lanthanum platinum borocarbide (LaPt2B2C) (space group I4/mmm, No. 139)
functional: r2SCAN meta-GGA
magnetic moment per atom: 0.00 μB per atom